First-principles data

At the r2SCAN-L level, a substitutional Y impurity at the vanadium site (Y(V)) (12-fold site) in Se4V5 (I4/m) (on 1 of 15 sublattice sites) (remark: doubtful: it includes the strain energy of another functional's geometry) shows a substitution energy E_sub of 1.55 eV.
According to r2SCAN+D3(BJ)-ATM, a substitutional P impurity at the O site (P(O)) (3-fold site) in AlO6ScY2 (C2/m) (on 1 of 36 sublattice sites) has a total spin moment ms of the cell of 1 μ_B and a largest local spin magnetic moment μ_spin of 0.390 μ_B.
At the HSE06 level, a neutral Ga vacancy defect (Vac(Ga)) in Al4As6GaIn (P3m1) (supercell size: 48 atoms) (remark: doubtful: the moment doesn't fit the electron count, so bands are partly filled on this k-mesh) shows a calculated largest gap near EF of 0.716 eV, a calculated energy gap between occupied and unoccupied states of 0.000 eV, a total spin moment ms of the cell of 2 μ_B and a largest local spin magnetic moment μ_spin of 0.316 μ_B.
According to SevenNet-l3i5 (machine-learned potential), coesite (O2Si) has a formation energy per atom of -2.76 eV/atom. Measurements on it find a formation enthalpy of -3.136 eV/atom (coesite, 298 K).
At the PBEsol+DMFT level, a (100)-oriented B4Mn2Mo surface (Immm) (thickness t = 7.5 Å) shows a calculated band gap of 0.00 eV.
According to AM05, a substitutional In impurity at the Si site (In(Si)) in Ge2Rh5Si (Pbam) (on 1 of 4 sublattice sites) has a mean density of states in a window of roughly ±0.4 eV centred on EF of 0.543 states/eV per atom.
At the HSEsol+SOC level, a (110)-oriented AuCaLaPd surface (F-43m) (thickness t = 12.7 Å) (remark: doubtful) shows a mean density of states in a window of roughly ±0.2 eV centred on EF of 0.594 states/eV per atom.
At the r2SCAN level, the (11-20) surface of LaY2ScIn4 (R-3m) (13.1 Å film) shows a mean density of states in a window of roughly ±0.2 eV centred on EF of 0.761 states/eV per atom.
According to PBEsol, a (010)-oriented ordered AlAs0.5Sb0.5 surface (Pmc2_1) (thickness t = 21.7 Å) has a CBM depth below vacuum of 4.17 eV.
According to HSE06+D3, CaF12Sb2 (P-1) has an a-axis lattice constant of 5.321 Å, a b lattice parameter of 5.819 Å, a cell parameter along the c axis of 8.907 Å, a volumetric mass density of 3.655 g cm⁻³, an average nearest-neighbor distance of 1.920 Å and a mean interlayer d-spacing of 8.453 Å.
According to WC, a (110)-oriented Sb5Sc4Ti surface (I4/mmm) (thickness t = 11.5 Å) has a mean density of states in a window of roughly ±0.2 eV centred on EF of 0.397 states/eV per atom.
At the optPBE-vdW level, a substitutional As impurity at the Sn site (As(Sn)) (site 3 of 3) in AuCuSn2 (P-1) (on 1 of 12 sublattice sites) (remark: doubtful: it includes the strain energy of another functional's geometry) shows a substitution energy E_sub of 0.42 eV.
According to HSE06, a (11-20)-oriented F6GaNiTl surface (P312) (thickness t = 7.8 Å) has an IP of 8.36 eV.
At the rVV10 level, a substitutional Zr impurity at the K site (Zr(K)) in KNbO3 (Pm) (on 1 of 6 sublattice sites) (remark: doubtful: the moment doesn't fit the electron count, so bands are partly filled on this k-mesh) shows a total spin moment ms of the cell of 0.652 μ_B and a largest local spin magnetic moment μ_spin of 0.095 μ_B.
According to PBEsol, a substitutional Ni impurity at the Pd site (Ni(Pd)) in Ag5Pd (Cmmm) (on 1 of 6 sublattice sites) has a mean density of states in a window of roughly ±0.4 eV centred on EF of 0.323 states/eV per atom.
At the HSE06 level, AsPdSr (P6_3/mmc) (remark: doubtful: it includes the strain energy of another functional's geometry) shows a formation energy per atom of -1.10 eV/atom.
According to r2SCAN, a (110)-oriented Mg5Zn surface (P4/mmm) (thickness t = 11.2 Å) has a surface energy σ of 0.81 J m-2.
At the r2SCAN level, a neutral Ti vacancy (13-fold site) in Ti3Ni4Si4 (C2/m) (33-atom cell) shows a calculated energy gap between occupied and unoccupied states of 0.000 eV.
According to LDA, a (100)-oriented Pd3Pt4 surface (Immm) (thickness t = 6.9 Å) has a mean density of states in a window of roughly ±0.2 eV centred on EF of 1.923 states/eV per atom.
According to r2SCAN, a neutral Ti vacancy in CuTiO3 (P-1) (30-atom cell) has a mean radial shift ⟨Δr⟩ of the defect's first neighbours (negative if inward) of 0.195 Å and a displacement d_max of the most displaced host atom of 0.330 Å.
According to r2SCAN, B2Mn (C2/m) has a mean density of states in a window of roughly ±0.4 eV centred on EF of 0.562 states/eV per atom.
At the r2SCAN+SOC level, AlGa3N2Sb2 (P1) shows a mean density of states in a window of roughly ±0.4 eV centred on EF of 0.158 states/eV per atom.
According to PBEsol, a (10-10)-oriented CGaV2 surface (P6_3/mmc) (thickness t = 5.0 Å) has a surface energy σ of 2.99 J m-2.
At the r2SCAN+SOC level, Al4Au8Y (C2/m) shows a mean density of states in a window of roughly ±0.4 eV centred on EF of 0.321 states/eV per atom.